monoclinic Au2 O1 Se4 Zr1 (P2₁/m) by r²SCAN+rVV10 => ΔHf -1.0 eV/atom
rhombohedral As4 Ti1 Zr2 (R3̄m), without spin polarization by r²SCAN+rVV10 => ΔHf -0.9 eV/atom
trigonal Al1 H1 Li1 O1 (P3̄m1) by r²SCAN+rVV10 => ΔHf -1.6 eV/atom
monoclinic Ag1 Cu1 O2 Pd1 (P2) by DFT (r2SCAN) => ΔHf -0.4 eV/atom